BN (Fmm2, No. 42), isolated sheet, number of layers: 1 by non-SCC DFTB+LJ (tight binding) (remark: doubtful: it includes the strain energy of another functional's geometry) -> cleavage energy E<sub>cl</sub> 0.55 J m⁻²
CdBiO<sub>2</sub>Cl (P2<sub>1</sub>/m, No. 11), isolated sheet, 2 layers thick by MACE-MPA-0+D3(BJ) (machine-learned potential) -> cleavage energy E<sub>cl</sub> 0.93 J m⁻²